r2SCAN+rVV10 predicts that the reaction NH2* + H2S → SH* + NH3 (surface group's replacement) on GaN(10-10) with NH2 on every surface Ga and H on every surface N, one per atom (0.99 nm² cell) has a zero-point correction to the adsorption energy before reaction of 0.06 eV and a zero-point correction to the reaction energy (from the separated reactants to the separated products) of 0.07 eV.
r2SCAN+rVV10 gives the reaction O-H* + HfCl4 → O-HfCl3* + HCl (first ligand exchange) on a-Al2O3 with 7.2 OH/nm² (1.11 nm² cell) (remark: one patch of a glass that a learned potential made; other bonds change too) a zero-point correction to the adsorption energy before reaction of 0.02 eV and a zero-point correction to the reaction energy (from the separated reactants to the separated products) of -0.15 eV.
r2SCAN+rVV10 gives the reaction SiH4(g) + Cl* → SiH3* + HCl(g) (exchange with a surface group; the two bonds swap partners) at a surface Ge atom next to Si on Si(001)-(2×1):Cl (2.36 nm² cell) a zero-point correction to the adsorption energy before reaction of 0.03 eV.
r2SCAN+rVV10 predicts that the etch step *Zr + *OH + HBr(g) → *Zr-Br + H2O(g) (HBr turning OH into H2O) on hydroxylated monoclinic ZrO2(001), with 7.5 bridging OH per nm² (1.07 nm² cell) has a zero-point correction to the adsorption energy before reaction of 0.05 eV and a zero-point correction to the reaction energy (from the separated reactants to the separated products) of 0.04 eV.
r2SCAN+rVV10 predicts that the ligand transfer F* + AlCl3 → Cl* + AlFCl2, which hands Cl to a top Hf atom (originally bonded to 5 F and 3 O) on fluorinated monoclinic HfO2(-111), with 18.3 F per nm² (1.31 nm² cell) (remark: the starting site has a lower form; the surface is metastable, as it has a lower form) has a zero-point correction to the adsorption energy before reaction of 0.04 eV.
r2SCAN+rVV10 predicts that the etch step (*Ge)(*GeH)2GeH + H2O(g) → (*GeH)2GeH(OH) + *GeH (H2O breaking the Ge-Ge back bond) on Ge(110), with one H on each top Ge atom (1.36 nm² cell) has a zero-point correction to the adsorption energy before reaction of 0.03 eV and a zero-point correction to the reaction energy (from the separated reactants to the product) of -0.03 eV.
r2SCAN+rVV10 gives the reaction N-AlMe(OiPr)* + N → N-AlMe(OCMe2)* + NH (hydrogen abstraction by a radical; following N-H* + AlMe2(OiPr) → N-AlMe(OiPr)* + CH4; the grafted Al is bonded to one N and one NH2 of the surface) on NH2/H-terminated AlN(10-10) (one NH2 per surface Al, one H per surface N) (0.93 nm² cell) (remark: no other adsorption site was searched) a zero-point correction to the adsorption energy before reaction of 0.01 eV.
r2SCAN+rVV10 gives the ligand transfer F* + Al(CH3)3 → CH3* + AlF(CH3)2, which hands CH3 to a top Al atom (originally bonded to 4 F and 2 O) on AlOF in the amorphous phase (1.39 nm² cell) (remark: one site of one small amorphous model; the starting site has a lower form) a zero-point correction to the adsorption energy before reaction of 0.01 eV and a zero-point correction to the reaction energy (from the separated reactants to the separated products) of 0.04 eV.
r2SCAN+rVV10 gives the etch step (*Si)3SiH + H2O2(g) → (*Si)2SiH(OH) + *Si(OH) (H2O2 breaking the Si-Si back bond) on mono-H-terminated Si(111), one H per top-layer Si (1.15 nm² cell) a zero-point correction to the adsorption energy before reaction of 0.04 eV and a zero-point correction to the reaction energy (from the separated reactants to the product) of 0.08 eV.
r2SCAN+rVV10 gives the reaction N-SiH2(NEt2)* + N → N-SiH(NEt2)* + NH (hydrogen abstraction by a radical; following N-H* + SiH2(NEt2)2 → N-SiH2(NEt2)* + HNEt2; the grafted Si is bonded to one NH of the surface) on β-Si3N4(0001) surface with 6.0 NH2/nm² and 6.0 NH/nm² (1.50 nm² cell) (remark: no other adsorption site was searched) a zero-point correction to the adsorption energy before reaction of 0.01 eV.
r2SCAN+rVV10 gives the reaction GeH4(g) → GeH3* + H* (dissociative adsorption; GeH3 goes to the Sn atom and H to the Ge atom) at the two atoms of one dimer (bare Ge and bare Sn) on 2×1-reconstructed clean Ge(001) (2.56 nm² cell) a zero-point correction to the adsorption energy before reaction of 0.02 eV.
r2SCAN+rVV10 predicts that the reaction O-Sn(NMe2)3* + H → O-Sn(NMe2)2(NMeCH2)* + H2 (hydrogen abstraction by a radical; following O-H* + Sn(NMe2)4 → O-Sn(NMe2)3* + HNMe2; the grafted Sn is bonded to one O of the surface) on hydroxylated (101) surface of α-cristobalite SiO2, 4.9 OH nm⁻², all single silanols (1.63 nm² cell) has a zero-point correction to the adsorption energy before reaction of 0.00 eV and a zero-point correction to the reaction energy (from the separated reactants to the separated products) of -0.10 eV.
r2SCAN+rVV10 gives the reaction SiMe3(NMe2) → SiMe3* + NMe2* (dissociative adsorption) on adsorbate-free MgO(100) (1.41 nm² cell) a zero-point correction to the adsorption energy before reaction of -0.01 eV and a zero-point correction to the reaction energy (from the separated reactants to the product) of -0.03 eV.
r2SCAN+rVV10 predicts that the reaction H2S → SH* + H* (dissociative adsorption) on bare surface of amorphous InGaZnO4 (1.16 nm² cell) (remark: one patch of a glass that a learned potential made) has a zero-point correction to the adsorption energy before reaction of 0.07 eV and a zero-point correction to the reaction energy (from the separated reactants to the product) of 0.13 eV.
r2SCAN+rVV10 predicts that the reaction SiH3Cl(g) → SiH3* + Cl* (dissociative adsorption; SiH3 goes to the C atom and Cl to the Si atom) at an atom of a step's edge and the lower terrace's nearest (bare C and bare Si) on 4H-SiC(0001) with bilayer-height steps and H termination away from the reaction site (2.62 nm² cell) has a zero-point correction to the adsorption energy before reaction of 0.01 eV and a zero-point correction to the reaction energy (from the separated reactants to the product) of 0.11 eV.
r2SCAN+rVV10 gives the reaction AlMe3 → AlMe2* + Me* (dissociative adsorption) on bare W(110) (1.13 nm² cell) a zero-point correction to the adsorption energy before reaction of 0.00 eV and a zero-point correction to the reaction energy (from the separated reactants to the product) of -0.02 eV.